Simulation summary

At the DFT (PBEsol) level, Sc8Ni6InSn (space group P2/m) (remark: doubtful: the cell and its end members may not have kept one structure) shows an energy of mixing from Sc4Ni3In and Sc4Ni3Sn in the R-3m structure of -1.055 meV/atom.